Calculated properties

EV93 gives Pb$_4$SnSTe$_4$ in I4/mmm (under uniaxial strain of -2.4% in the [001] direction, other dimensions fixed) a theoretical band gap of 0.55 eV.
DFT (r2SCAN) predicts that AuIn in Pnma has a theoretical band gap of 0.00 eV. Experimentally, AuIn (phase not stated) has a band gap of 0 eV (a metal, no gap).